Relaxed structures from a DFT study of an As vacancy near the interface of pseudomorphic Al0.25Ga0.75As on GaAs(001)

They can include metastable forms and reference structures, such as a clean host or a free molecule. Learned potentials proposed many of the starting structures, and made any amorphous part.

A periodic cell (Al12As95Ga84, charge -4, net moment 1 μB), relaxed in r2SCAN:
191
Lattice="11.3359 0 0 0 11.3359 0 0 0 34.0223" pbc="T T T"
As 1.443 1.444 0.692
As 7.106 1.439 0.683
As 4.276 4.277 0.685
As 9.944 4.279 0.684
As 1.438 7.108 0.683
As 7.107 7.108 0.687
As 4.278 9.946 0.684
As 9.944 9.946 0.684
Ga 2.853 0.018 2.103
Ga 8.519 0.018 2.102
Ga 0.016 2.855 2.103
Ga 5.685 2.851 2.101
Ga 2.85 5.686 2.101
Ga 8.519 5.686 2.102
Ga 0.017 8.52 2.102
Ga 5.684 8.52 2.102
As 4.268 1.433 3.531
As 9.935 1.434 3.53
As 1.432 4.269 3.531
As 7.1 4.268 3.53
As 4.266 7.101 3.53
As 9.935 7.102 3.53
As 1.433 9.936 3.53
As 7.1 9.936 3.53
Ga 0.003 0.004 4.946
Ga 5.672 0.004 4.947
Ga 2.837 2.838 4.947
Ga 8.504 2.837 4.946
Ga 0.003 5.673 4.947
Ga 5.67 5.671 4.946
Ga 2.836 8.505 4.946
Ga 8.505 8.506 4.946
As 1.418 1.419 6.369
As 7.087 1.419 6.37
As 4.252 4.253 6.37
As 9.92 4.253 6.367
As 1.418 7.088 6.37
As 7.086 7.087 6.368
As 4.252 9.921 6.367
As 9.921 9.922 6.369
Ga 5.656 2.823 7.79
Ga 11.324 2.825 7.789
Ga 2.822 5.657 7.79
Ga 8.491 5.658 7.789
Ga 5.657 8.492 7.789
Ga 11.325 8.492 7.789
Ga 2.824 11.326 7.789
Ga 8.491 11.326 7.789
As 4.239 1.404 9.208
As 9.906 1.407 9.206
As 1.403 4.24 9.208
As 7.073 4.239 9.206
As 4.238 7.074 9.206
As 9.907 7.074 9.207
As 1.406 9.907 9.206
As 7.073 9.908 9.207
Ga 2.809 2.81 10.633
Ga 8.48 2.814 10.636
Ga 5.644 5.645 10.632
Ga 11.313 5.649 10.637
Ga 2.813 8.481 10.636
Ga 8.48 8.481 10.634
Ga 5.648 11.314 10.637
Ga 11.315 11.316 10.63
As 1.391 1.392 12.049
As 4.226 4.226 12.046
As 7.061 7.061 12.046
As 9.899 9.899 12.046
As 7.064 1.395 12.052
As 9.894 4.23 12.052
As 1.395 7.064 12.052
As 4.229 9.895 12.052
Ga 5.636 2.805 13.48
Ga 11.308 2.807 13.48
Ga 2.805 5.636 13.48
Ga 8.467 5.64 13.481
Ga 5.64 8.468 13.481
Ga 11.312 8.483 13.48
Ga 2.806 11.308 13.48
Ga 8.482 11.312 13.48
As 4.214 1.392 14.886
As 9.891 1.395 14.893
As 1.391 4.215 14.886
As 7.045 4.225 14.888
As 4.224 7.045 14.888
As 9.89 7.06 14.877
As 1.395 9.892 14.893
As 7.06 9.89 14.877
Ga 2.806 2.806 16.347
Ga 8.456 2.807 16.327
Ga 5.617 5.617 16.346
Ga 11.299 5.634 16.309
Ga 2.806 8.457 16.327
Ga 8.475 8.475 16.316
Ga 5.634 11.3 16.309
Ga 11.334 11.335 16.331
As 7.014 1.4 17.715
As 9.88 4.227 17.713
As 1.399 7.014 17.715
As 7.052 7.052 17.717
As 4.227 9.88 17.713
As 9.901 9.902 17.701
As 1.399 1.399 17.759
As 4.211 4.211 17.771
Ga 11.327 8.461 19.106
Ga 8.461 11.327 19.107
Ga 2.905 0.021 19.194
Ga 5.555 2.72 19.245
Ga 0.021 2.906 19.194
Ga 2.72 5.556 19.245
Ga 8.459 5.633 19.158
Ga 5.633 8.46 19.158
As 9.869 1.419 20.482
As 9.894 7.078 20.531
As 1.418 9.87 20.482
As 7.077 9.895 20.531
As 7.029 4.22 20.562
As 4.219 7.029 20.562
As 4.076 1.482 20.724
As 1.481 4.077 20.724
Al 0.014 0.015 21.836
Al 5.635 0.028 21.877
Al 0.028 5.635 21.877
Ga 8.501 2.837 21.97
Al 5.567 5.568 22.046
Ga 2.836 8.502 21.97
Ga 8.492 8.493 21.967
As 4.075 4.075 23.26
As 7.056 7.057 23.35
As 9.941 9.942 23.325
Ga 1.333 1.333 23.4
As 7.063 1.419 23.362
As 9.909 4.317 23.358
As 1.418 7.064 23.362
As 4.316 9.91 23.358
Ga 8.542 0.046 24.749
Ga 2.936 0.112 24.686
Ga 0.111 2.936 24.686
Ga 5.637 2.933 24.716
Ga 2.932 5.638 24.716
Ga 0.045 8.542 24.749
Ga 8.505 5.703 24.768
Ga 5.702 8.506 24.768
As 4.335 1.451 26.22
As 9.981 1.487 26.151
As 1.45 4.336 26.22
As 7.108 4.271 26.198
As 4.27 7.109 26.198
As 9.949 7.125 26.186
As 7.124 9.95 26.186
As 1.486 9.982 26.151
Al 0.038 0.039 27.548
Al 5.723 0.038 27.608
Ga 2.863 2.864 27.567
Ga 8.544 2.854 27.58
Al 0.037 5.724 27.608
Al 5.695 5.696 27.591
Ga 2.853 8.545 27.58
Ga 8.537 8.537 27.594
As 1.443 1.444 29.013
As 7.133 1.447 29.044
As 4.279 4.28 29.026
As 9.953 4.288 29.023
As 1.446 7.134 29.044
As 7.112 7.113 29.026
As 4.287 9.954 29.023
As 9.965 9.966 29.014
Ga 2.864 0.035 30.425
Ga 8.549 0.032 30.439
Ga 0.034 2.865 30.425
Ga 5.698 2.866 30.432
Ga 2.865 5.699 30.432
Ga 8.533 5.697 30.432
Ga 0.031 8.55 30.439
Ga 5.696 8.534 30.432
As 4.28 1.447 31.869
As 9.959 1.451 31.876
As 1.446 4.281 31.869
As 7.114 4.282 31.872
As 4.281 7.115 31.872
As 9.948 7.119 31.868
As 7.118 9.95 31.868
As 1.449 9.96 31.876
Al 0.03 0.032 33.286
Al 5.694 0.025 33.274
Ga 2.859 2.86 33.279
Ga 8.528 2.86 33.279
Al 0.024 5.695 33.274
Al 5.693 5.695 33.28
Ga 2.859 8.529 33.279
Ga 8.525 8.527 33.28

A periodic cell (Al12As95Ga84, charge -3), relaxed in r2SCAN:
191
Lattice="11.3359 0 0 0 11.3359 0 0 0 34.0223" pbc="T T T"
As 1.432 1.433 0.696
As 7.097 1.43 0.689
As 4.267 4.268 0.691
As 9.935 4.27 0.69
As 1.429 7.098 0.689
As 7.097 7.098 0.692
As 4.269 9.936 0.69
As 9.935 9.936 0.69
Ga 2.846 0.01 2.107
Ga 8.511 0.01 2.104
Ga 0.009 2.847 2.107
Ga 5.678 2.844 2.105
Ga 2.843 5.679 2.105
Ga 8.511 5.678 2.106
Ga 0.009 8.512 2.104
Ga 5.677 8.512 2.106
As 4.26 1.425 3.531
As 9.927 1.426 3.529
As 1.424 4.261 3.531
As 7.092 4.259 3.53
As 4.259 7.093 3.53
As 9.927 7.093 3.53
As 1.425 9.928 3.529
As 7.093 9.928 3.53
Ga 0.003 0.004 4.948
Ga 5.671 0.003 4.949
Ga 2.837 2.838 4.948
Ga 8.504 2.837 4.948
Ga 0.002 5.672 4.949
Ga 5.67 5.671 4.949
Ga 2.836 8.505 4.948
Ga 8.505 8.506 4.948
As 1.418 1.419 6.367
As 7.086 1.419 6.367
As 4.252 4.253 6.368
As 9.92 4.253 6.366
As 1.418 7.087 6.367
As 7.086 7.087 6.367
As 4.253 9.921 6.366
As 9.92 9.921 6.367
Ga 5.663 2.83 7.792
Ga 11.331 2.832 7.791
Ga 2.829 5.664 7.792
Ga 8.498 5.665 7.792
Ga 5.664 8.498 7.792
Ga 11.332 8.499 7.791
Ga 2.831 11.332 7.791
Ga 8.498 11.333 7.791
As 4.246 1.41 9.206
As 9.912 1.413 9.203
As 1.409 4.246 9.206
As 7.079 4.246 9.204
As 4.245 7.08 9.204
As 9.913 7.08 9.204
As 1.412 9.913 9.203
As 7.08 9.914 9.204
Ga 2.821 2.822 10.634
Ga 8.491 2.824 10.636
Ga 5.655 5.656 10.633
Ga 11.324 5.66 10.638
Ga 2.824 8.492 10.636
Ga 8.492 8.493 10.635
Ga 5.659 11.325 10.638
Ga 11.326 11.327 10.63
As 1.402 1.403 12.041
As 7.074 1.406 12.044
As 4.237 4.237 12.039
As 9.905 4.24 12.044
As 1.405 7.075 12.044
As 7.071 7.072 12.039
As 4.239 9.906 12.044
As 9.91 9.91 12.039
Ga 5.646 2.816 13.479
Ga 11.319 2.817 13.479
Ga 2.815 5.647 13.479
Ga 8.478 5.651 13.48
Ga 5.65 8.479 13.48
Ga 11.322 8.493 13.479
Ga 2.816 11.32 13.479
Ga 8.492 11.323 13.479
As 4.224 1.402 14.882
As 9.901 1.405 14.887
As 1.401 4.225 14.882
As 7.054 4.236 14.882
As 4.235 7.055 14.882
As 9.9 7.071 14.872
As 1.404 9.902 14.887
As 7.07 9.901 14.872
Ga 0.004 0.005 16.329
Ga 2.812 2.813 16.346
Ga 8.464 2.815 16.324
Ga 5.623 5.624 16.345
Ga 11.306 5.642 16.308
Ga 2.814 8.465 16.324
Ga 8.481 8.482 16.315
Ga 5.641 11.307 16.308
As 7.021 1.407 17.71
As 9.886 4.235 17.709
As 1.406 7.022 17.71
As 7.058 7.059 17.713
As 4.234 9.887 17.709
As 9.907 9.908 17.698
As 1.405 1.406 17.754
As 4.217 4.218 17.766
Ga 11.33 8.465 19.105
Ga 8.464 11.331 19.105
Ga 2.909 0.025 19.191
Ga 5.561 2.724 19.241
Ga 0.024 2.91 19.191
Ga 2.723 5.562 19.241
Ga 8.462 5.637 19.157
Ga 5.636 8.463 19.157
As 9.873 1.424 20.48
As 9.898 7.081 20.528
As 1.423 9.873 20.48
As 7.08 9.898 20.528
As 7.032 4.223 20.559
As 4.222 7.033 20.559
As 4.081 1.486 20.717
As 1.485 4.082 20.717
Al 0.014 0.015 21.833
Al 5.635 0.03 21.876
Al 0.029 5.636 21.876
Ga 8.501 2.837 21.97
Al 5.566 5.566 22.044
Ga 2.836 8.502 21.97
Ga 8.492 8.493 21.966
As 4.072 4.072 23.261
As 7.055 7.056 23.349
As 9.941 9.942 23.326
Ga 1.327 1.328 23.409
As 7.063 1.419 23.362
As 9.91 4.316 23.358
As 1.418 7.064 23.362
As 4.315 9.91 23.358
Ga 8.538 0.042 24.749
Ga 2.933 0.104 24.692
Ga 0.104 2.934 24.692
Ga 5.634 2.929 24.716
Ga 2.929 5.635 24.716
Ga 0.041 8.539 24.749
Ga 8.502 5.7 24.766
Ga 5.699 8.503 24.766
As 4.331 1.448 26.222
As 9.974 1.482 26.156
As 1.447 4.332 26.222
As 7.105 4.268 26.199
As 4.267 7.106 26.199
As 9.945 7.121 26.188
As 7.12 9.946 26.188
As 1.481 9.975 26.156
Al 0.031 0.032 27.551
Al 5.717 0.032 27.608
Ga 8.535 2.849 27.582
Ga 2.857 2.857 27.568
Al 0.031 5.717 27.608
Al 5.69 5.691 27.591
Ga 2.848 8.536 27.582
Ga 8.53 8.531 27.595
As 1.437 1.438 29.017
As 7.125 1.44 29.049
As 4.273 4.274 29.029
As 9.946 4.281 29.026
As 1.439 7.125 29.049
As 7.106 7.107 29.03
As 4.28 9.947 29.026
As 9.958 9.958 29.02
Ga 2.855 0.026 30.426
Ga 8.539 0.023 30.441
Ga 0.025 2.856 30.426
Ga 5.689 2.857 30.434
Ga 2.856 5.69 30.434
Ga 8.524 5.687 30.433
Ga 0.023 8.54 30.441
Ga 5.687 8.524 30.433
As 4.27 1.438 31.874
As 9.949 1.441 31.88
As 1.437 4.271 31.874
As 7.104 4.272 31.877
As 4.272 7.105 31.877
As 9.939 7.109 31.872
As 7.108 9.939 31.872
As 1.44 9.95 31.88
Al 0.02 0.021 33.288
Al 5.684 0.016 33.276
Ga 2.85 2.851 33.282
Ga 8.519 2.851 33.282
Al 0.015 5.685 33.276
Al 5.684 5.684 33.282
Ga 2.85 8.52 33.282
Ga 8.516 8.517 33.282

A periodic cell (Al12As95Ga84, charge -1), relaxed in r2SCAN:
191
Lattice="11.3359 0 0 0 11.3359 0 0 0 34.0223" pbc="T T T"
As 1.393 1.391 0.685
As 7.066 1.399 0.687
As 4.236 4.236 0.684
As 9.902 4.235 0.686
As 1.398 7.065 0.687
As 7.064 7.064 0.685
As 4.235 9.902 0.686
As 9.906 9.905 0.685
Ga 5.656 2.824 2.107
Ga 11.322 2.819 2.107
Ga 2.824 5.657 2.107
Ga 8.49 5.657 2.108
Ga 5.657 8.49 2.107
Ga 11.326 8.492 2.108
Ga 2.822 11.324 2.108
Ga 8.492 11.326 2.107
As 4.242 1.409 3.528
As 9.909 1.408 3.531
As 1.406 4.242 3.526
As 7.074 4.244 3.529
As 4.242 7.076 3.529
As 9.91 7.077 3.528
As 1.407 9.912 3.53
As 7.075 9.912 3.528
Ga 5.665 -0.001 4.949
Ga 2.83 2.833 4.948
Ga 8.497 2.833 4.949
Ga 5.664 5.667 4.95
Ga 11.333 5.667 4.948
Ga 2.83 8.501 4.949
Ga 8.499 8.502 4.949
Ga 11.333 -0.001 4.95
As 1.415 1.419 6.369
As 7.083 1.419 6.369
As 4.248 4.253 6.368
As 9.916 4.253 6.367
As 1.414 7.088 6.369
As 7.082 7.087 6.368
As 4.249 9.921 6.368
As 9.917 9.921 6.369
Ga 2.838 0.009 7.791
Ga 8.508 0.01 7.793
Ga 0.004 2.844 7.79
Ga 5.672 2.843 7.791
Ga 2.838 5.678 7.791
Ga 8.505 5.677 7.791
Ga 0.005 8.513 7.793
Ga 5.672 8.511 7.791
As 4.257 1.428 9.207
As 9.926 1.431 9.211
As 1.421 4.264 9.207
As 7.089 4.264 9.21
As 4.256 7.097 9.21
As 9.923 7.097 9.207
As 1.423 9.934 9.211
As 7.09 9.931 9.207
Ga 0.015 0.025 10.639
Ga 5.68 0.018 10.632
Ga 2.845 2.852 10.629
Ga 8.513 2.855 10.635
Ga 0.01 5.688 10.632
Ga 5.679 5.687 10.636
Ga 2.846 8.521 10.636
Ga 8.513 8.521 10.632
As 7.097 1.438 12.048
As 4.259 4.269 12.047
As 9.932 4.276 12.05
As 1.427 7.107 12.048
As 4.266 9.942 12.05
As 9.931 9.943 12.044
As 1.437 1.446 12.057
As 7.098 7.108 12.05
Ga 2.862 0.03 13.482
Ga 8.523 0.029 13.473
Ga 0.022 2.874 13.48
Ga 5.681 2.858 13.473
Ga 2.846 5.691 13.473
Ga 8.522 5.699 13.479
Ga 0.018 8.537 13.472
Ga 5.688 8.532 13.479
As 4.281 1.445 14.904
As 9.948 1.446 14.88
As 1.429 4.299 14.907
As 7.101 4.276 14.88
As 4.264 7.111 14.879
As 9.936 7.13 14.89
As 1.437 9.953 14.885
As 7.11 9.951 14.893
Ga 0.035 0.045 16.318
Ga 5.715 0.036 16.338
Ga 2.845 2.861 16.319
Ga 8.532 2.866 16.299
Ga 0.023 5.745 16.339
Ga 5.683 5.697 16.301
Ga 2.854 8.532 16.307
Ga 8.532 8.548 16.33
As 1.44 1.449 17.742
As 7.165 1.444 17.745
As 4.268 4.288 17.711
As 9.925 4.308 17.705
As 7.098 7.119 17.713
As 4.276 9.939 17.714
As 9.963 9.968 17.742
As 1.43 7.178 17.767
Ga 0.008 2.914 19.13
Ga 5.701 2.862 19.111
Ga 2.838 5.701 19.138
Ga 8.515 5.719 19.145
Ga 5.692 8.532 19.147
Ga 2.873 0.002 19.16
Ga 8.603 0.048 19.216
Ga 0.049 8.636 19.247
As 4.303 1.447 20.501
As 1.458 4.265 20.541
As 7.076 4.295 20.535
As 10.033 1.5 20.639
As 4.25 7.122 20.553
As 9.944 7.13 20.561
As 7.134 9.936 20.561
As 1.404 10.135 20.718
Al 5.702 0.05 21.918
Ga 2.52 2.444 21.943
Ga 8.504 2.892 21.942
Al 0.001 5.649 21.934
Ga 2.779 8.525 21.938
Al 5.589 5.622 21.972
Ga 8.58 8.574 22.009
Al 0.41 0.701 22.335
As 4.104 4.098 23.258
As 7.083 7.072 23.336
As 4.274 9.913 23.324
As 10.066 10.094 23.301
As 7.115 1.416 23.367
As 9.943 4.229 23.384
As 1.407 7.065 23.364
Ga 11.293 2.371 24.472
Ga 5.64 2.847 24.694
Ga 2.784 5.542 24.736
Ga 11.281 8.51 24.704
Ga 8.495 5.647 24.769
Ga 5.659 8.441 24.79
Ga 8.52 11.283 24.78
Ga 3.028 11.099 25.003
As 1.303 4.042 26.022
As 4.259 1.441 26.206
As 9.85 1.387 26.241
As 7.05 4.231 26.178
As 4.193 7.016 26.161
As 9.913 7.072 26.178
As 1.355 9.869 26.221
As 7.064 9.877 26.19
Al 11.323 5.548 27.493
Ga 2.752 2.832 27.577
Ga 8.449 2.812 27.616
Al 5.634 5.641 27.589
Ga 2.815 8.429 27.618
Ga 8.486 8.463 27.607
Al 5.659 11.293 27.609
Al 11.283 11.331 27.624
As 1.392 1.387 29.034
As 7.042 1.387 29.044
As 4.214 4.22 29.008
As 9.896 4.231 29.011
As 1.364 6.992 28.983
As 7.054 7.049 29.023
As 4.225 9.883 29.022
As 9.897 9.882 29.037
Ga 5.62 2.805 30.444
Ga 11.307 2.813 30.436
Ga 2.808 5.635 30.432
Ga 8.483 5.641 30.436
Ga 11.311 8.441 30.423
Ga 5.649 8.472 30.443
Ga 2.809 11.304 30.444
Ga 8.479 11.308 30.448
As 4.218 1.388 31.878
As 9.897 1.396 31.868
As 1.393 4.226 31.869
As 7.058 4.224 31.859
As 4.225 7.057 31.862
As 9.894 7.054 31.873
As 1.391 9.873 31.854
As 7.062 9.893 31.873
Ga 2.808 2.813 33.292
Ga 8.48 2.816 33.285
Al 5.65 5.647 33.277
Al 11.319 5.646 33.285
Ga 2.817 8.479 33.285
Ga 8.486 8.482 33.29
Al 5.649 11.317 33.286
Al 11.319 11.308 33.271

A periodic cell (Al12As95Ga84, charge -1), relaxed in r2SCAN:
191
Lattice="11.3359 0 0 0 11.3359 0 0 0 34.0223" pbc="T T T"
As 1.39 1.395 0.685
As 7.064 1.4 0.687
As 4.235 4.238 0.684
As 9.902 4.237 0.686
As 1.398 7.068 0.687
As 7.063 7.066 0.684
As 4.234 9.904 0.686
As 9.904 9.907 0.685
Ga 5.655 2.825 2.107
Ga 11.323 2.824 2.107
Ga 2.823 5.657 2.107
Ga 8.489 5.658 2.107
Ga 5.656 8.492 2.107
Ga 11.325 8.493 2.107
Ga 2.818 11.323 2.106
Ga 8.491 11.327 2.107
As 4.241 1.407 3.526
As 9.911 1.408 3.529
As 1.408 4.242 3.528
As 7.075 4.243 3.529
As 4.243 7.075 3.529
As 9.911 7.076 3.527
As 1.407 9.91 3.53
As 7.076 9.911 3.528
Ga 2.832 2.831 4.948
Ga 8.499 2.831 4.949
Ga 5.666 5.665 4.949
Ga 11.334 5.666 4.949
Ga 2.832 8.498 4.949
Ga 8.5 8.499 4.949
Ga 5.666 11.333 4.948
Ga 11.334 11.333 4.95
As 1.418 1.415 6.368
As 7.087 1.415 6.369
As 4.252 4.249 6.368
As 9.919 4.249 6.368
As 1.418 7.084 6.369
As 7.086 7.083 6.368
As 4.252 9.916 6.367
As 9.92 9.917 6.369
Ga 2.843 0.004 7.79
Ga 8.511 0.005 7.793
Ga 0.007 2.838 7.79
Ga 5.676 2.838 7.791
Ga 2.842 5.672 7.791
Ga 8.509 5.672 7.791
Ga 0.009 8.508 7.793
Ga 5.676 8.505 7.791
As 4.262 1.421 9.207
As 9.932 1.423 9.211
As 1.427 4.257 9.207
As 7.096 4.256 9.21
As 4.263 7.089 9.21
As 9.929 7.09 9.207
As 1.43 9.926 9.211
As 7.096 9.923 9.207
Ga 0.024 0.015 10.639
Ga 5.687 0.01 10.632
Ga 2.851 2.845 10.629
Ga 8.52 2.846 10.635
Ga 0.017 5.68 10.632
Ga 5.686 5.678 10.636
Ga 2.853 8.513 10.635
Ga 8.519 8.513 10.632
As 7.106 1.427 12.048
As 4.268 4.259 12.047
As 9.94 4.266 12.05
As 1.436 7.096 12.047
As 4.275 9.931 12.049
As 9.941 9.931 12.044
As 1.445 1.436 12.056
As 7.107 7.097 12.05
Ga 2.873 0.022 13.48
Ga 8.535 0.018 13.472
Ga 5.69 2.846 13.473
Ga 0.029 2.861 13.482
Ga 2.856 5.681 13.473
Ga 8.53 5.687 13.478
Ga 0.027 8.522 13.473
Ga 5.698 8.521 13.478
As 4.297 1.428 14.907
As 9.952 1.436 14.885
As 1.443 4.281 14.904
As 7.11 4.263 14.879
As 4.275 7.1 14.88
As 9.95 7.109 14.893
As 1.444 9.947 14.88
As 7.128 9.936 14.89
Ga 0.044 0.035 16.318
Ga 5.744 0.022 16.338
Ga 2.859 2.845 16.319
Ga 8.531 2.854 16.307
Ga 0.034 5.714 16.338
Ga 5.695 5.683 16.301
Ga 2.865 8.531 16.299
Ga 8.547 8.531 16.33
As 1.447 1.439 17.742
As 4.287 4.267 17.711
As 9.938 4.275 17.714
As 7.118 7.098 17.713
As 1.443 7.164 17.745
As 4.307 9.924 17.704
As 9.966 9.963 17.742
As 7.176 1.43 17.767
Ga 2.913 0.008 19.129
Ga 5.699 2.839 19.138
Ga 2.861 5.699 19.112
Ga 8.53 5.692 19.147
Ga 5.718 8.514 19.145
Ga 8.635 0.048 19.247
Ga 0.001 2.872 19.161
Ga 0.047 8.602 19.216
As 4.264 1.458 20.541
As 1.446 4.301 20.502
As 4.294 7.075 20.535
As 7.12 4.25 20.553
As 9.936 7.133 20.561
As 7.129 9.944 20.56
As 1.5 10.032 20.638
As 10.133 1.404 20.718
Al 5.648 0.001 21.934
Ga 2.442 2.518 21.945
Ga 8.524 2.779 21.938
Al 0.05 5.701 21.918
Ga 2.89 8.503 21.942
Al 5.621 5.589 21.972
Ga 8.574 8.581 22.008
Al 0.697 0.407 22.334
As 4.097 4.105 23.258
As 9.912 4.274 23.325
As 7.071 7.084 23.336
As 10.095 10.068 23.3
As 7.064 1.408 23.364
As 1.415 7.115 23.367
As 4.226 9.944 23.383
Ga 2.371 11.297 24.473
Ga 5.542 2.786 24.736
Ga 2.846 5.641 24.694
Ga 8.51 11.283 24.704
Ga 8.44 5.661 24.79
Ga 5.646 8.497 24.769
Ga 11.283 8.521 24.779
Ga 11.101 3.027 25.001
As 4.042 1.305 26.022
As 9.869 1.357 26.221
As 7.016 4.195 26.161
As 1.44 4.261 26.205
As 4.23 7.051 26.178
As 9.877 7.066 26.19
As 1.387 9.852 26.24
As 7.071 9.915 26.177
Al 5.548 11.324 27.492
Ga 2.831 2.755 27.577
Ga 8.429 2.817 27.617
Al 5.64 5.636 27.589
Al 11.292 5.661 27.609
Ga 2.811 8.452 27.616
Ga 8.463 8.488 27.606
Al 11.331 11.285 27.623
As 1.386 1.394 29.034
As 6.992 1.366 28.983
As 4.219 4.216 29.008
As 9.883 4.228 29.022
As 1.387 7.044 29.043
As 7.049 7.057 29.022
As 4.23 9.898 29.01
As 9.882 9.899 29.037
Ga 5.635 2.81 30.431
Ga 11.303 2.811 30.444
Ga 2.804 5.623 30.444
Ga 8.472 5.651 30.442
Ga 5.64 8.485 30.435
Ga 11.307 8.481 30.447
Ga 2.813 11.31 30.436
Ga 8.44 11.313 30.423
As 4.225 1.395 31.868
As 9.873 1.393 31.854
As 1.388 4.22 31.877
As 7.056 4.227 31.862
As 4.223 7.061 31.859
As 9.893 7.064 31.873
As 1.395 9.899 31.868
As 7.053 9.896 31.872
Ga 2.812 2.81 33.292
Ga 8.478 2.818 33.285
Al 5.646 5.652 33.276
Al 11.316 5.651 33.285
Ga 2.815 8.482 33.285
Ga 8.481 8.487 33.289
Al 5.645 11.32 33.285
Al 11.307 11.321 33.271

A periodic cell (Al12As95Ga84, charge +1), relaxed in r2SCAN:
191
Lattice="11.3359 0 0 0 11.3359 0 0 0 34.0223" pbc="T T T"
As 1.414 1.415 0.693
As 7.082 1.415 0.696
As 4.254 4.255 0.693
As 9.922 4.256 0.695
As 1.414 7.083 0.696
As 7.082 7.084 0.693
As 4.255 9.923 0.695
As 9.923 9.924 0.693
Ga 2.835 0.001 2.12
Ga 8.503 0.001 2.12
Ga 0 2.836 2.12
Ga 5.667 2.835 2.12
Ga 2.834 5.668 2.12
Ga 8.502 5.67 2.12
Ga 0 8.504 2.12
Ga 5.669 8.503 2.12
As 4.251 1.417 3.533
As 9.92 1.418 3.533
As 1.416 4.253 3.533
As 7.084 4.253 3.533
As 4.252 7.085 3.533
As 9.919 7.086 3.533
As 1.417 9.921 3.533
As 7.085 9.921 3.533
Ga 0 0.001 4.954
Ga 5.669 0.001 4.954
Ga 2.834 2.835 4.953
Ga 8.501 2.835 4.953
Ga 0 5.67 4.954
Ga 5.668 5.669 4.954
Ga 2.834 8.502 4.953
Ga 8.502 8.503 4.953
As 1.417 1.418 6.368
As 7.085 1.418 6.37
As 4.25 4.252 6.369
As 9.918 4.252 6.368
As 1.417 7.086 6.37
As 7.085 7.086 6.368
As 4.251 9.919 6.368
As 9.919 9.92 6.369
Ga 2.834 0 7.786
Ga 8.503 0.001 7.788
Ga -0.001 2.835 7.786
Ga 5.667 2.835 7.788
Ga 2.833 5.668 7.788
Ga 8.501 5.669 7.786
Ga 0 8.504 7.788
Ga 5.668 8.502 7.786
As 4.249 1.417 9.205
As 9.92 1.419 9.205
As 1.416 4.25 9.205
As 7.084 4.252 9.204
As 4.251 7.085 9.204
As 9.918 7.086 9.204
As 1.417 9.921 9.205
As 7.085 9.919 9.204
Ga 0.002 0.003 10.623
Ga 5.668 0 10.619
Ga 2.831 2.832 10.623
Ga 8.501 2.835 10.62
Ga 5.667 5.668 10.621
Ga 11.335 5.669 10.619
Ga 2.834 8.502 10.62
Ga 8.501 8.502 10.621
As 7.084 1.417 12.037
As 4.248 4.249 12.037
As 9.917 4.253 12.039
As 1.416 7.085 12.037
As 7.084 7.085 12.042
As 4.252 9.918 12.039
As 9.921 9.921 12.037
As 1.416 1.417 12.051
Ga 8.504 0.002 13.45
Ga 5.664 2.831 13.45
Ga 11.33 2.84 13.461
Ga 2.83 5.665 13.45
Ga 8.501 5.667 13.457
Ga 0.001 8.504 13.45
Ga 5.666 8.502 13.457
Ga 2.839 11.331 13.461
As 4.257 1.414 14.879
As 9.909 1.421 14.879
As 7.078 4.248 14.871
As 1.413 4.258 14.879
As 4.247 7.079 14.871
As 9.92 7.091 14.871
As 1.42 9.91 14.879
As 7.091 9.921 14.871
Ga 0.006 0.007 16.278
Ga 5.684 -0.001 16.291
Ga 2.827 2.828 16.284
Ga 8.482 2.833 16.295
Ga 5.662 5.662 16.284
Ga 11.335 5.684 16.291
Ga 2.832 8.483 16.295
Ga 8.504 8.504 16.287
As 1.414 1.415 17.706
As 7.079 1.417 17.743
As 4.244 4.244 17.704
As 9.903 4.267 17.691
As 1.416 7.079 17.743
As 7.081 7.082 17.7
As 4.266 9.903 17.691
As 9.927 9.928 17.701
Ga 5.626 2.832 19.146
Ga 11.322 2.862 19.09
Ga 2.831 5.627 19.146
Ga 8.49 5.673 19.117
Ga 5.672 8.491 19.117
Ga 11.333 8.531 19.134
Ga 2.862 11.323 19.089
Ga 8.53 11.334 19.134
As 7.071 4.247 20.541
As 4.247 7.071 20.541
As 9.921 7.094 20.535
As 7.093 9.922 20.535
As 4.185 1.41 20.57
As 9.965 1.438 20.553
As 1.409 4.186 20.57
As 1.438 9.965 20.553
Al 5.671 0.02 21.914
Ga 8.484 2.813 21.928
Al 0.019 5.671 21.914
Ga 2.812 8.485 21.928
Ga 8.555 8.556 21.945
Al 0.257 0.257 21.984
Al 5.599 5.599 21.96
Ga 2.461 2.461 22.064
As 4.101 4.102 23.289
As 9.891 4.279 23.323
As 7.08 7.081 23.323
As 4.278 9.892 23.323
As 10.046 10.047 23.311
As 7.075 1.412 23.361
As 1.411 7.076 23.361
Ga 5.643 2.862 24.727
Ga 2.861 5.644 24.727
Ga 11.323 8.517 24.736
Ga 8.516 11.324 24.736
Ga 8.474 5.698 24.791
Ga 5.697 8.475 24.791
Ga 11.146 3.032 24.948
Ga 3.031 11.148 24.947
As 9.906 1.392 26.203
As 4.261 1.455 26.206
As 7.067 4.249 26.181
As 1.454 4.263 26.206
As 4.248 7.068 26.181
As 9.919 7.107 26.184
As 1.391 9.907 26.203
As 7.106 9.92 26.183
Al 0.012 0.013 27.641
Ga 8.482 2.857 27.63
Al 5.668 5.669 27.613
Al 11.323 5.686 27.611
Ga 2.856 8.484 27.63
Ga 8.503 8.504 27.628
Al 5.686 11.324 27.611
Ga 2.823 2.824 27.666
As 7.082 1.414 29.033
As 4.257 4.258 29.038
As 9.921 4.264 29.03
As 1.413 7.083 29.033
As 7.081 7.082 29.032
As 4.263 9.922 29.03
As 9.924 9.925 29.035
As 1.411 1.413 29.063
Ga 8.505 0.001 30.466
Ga 5.668 2.836 30.467
Ga 11.327 2.845 30.473
Ga 2.835 5.669 30.467
Ga 8.499 5.674 30.465
Ga 0 8.506 30.466
Ga 5.673 8.5 30.465
Ga 2.844 11.328 30.473
As 4.254 1.417 31.881
As 9.915 1.423 31.881
As 1.416 4.255 31.881
As 7.087 4.252 31.878
As 4.251 7.088 31.878
As 9.918 7.088 31.877
As 1.422 9.916 31.881
As 7.087 9.919 31.877
Al 0.001 0.002 33.297
Al 5.671 0 33.301
Ga 2.834 2.835 33.308
Ga 8.5 2.837 33.313
Al -0.001 5.673 33.301
Al 5.668 5.669 33.298
Ga 2.836 8.501 33.312
Ga 8.503 8.504 33.309
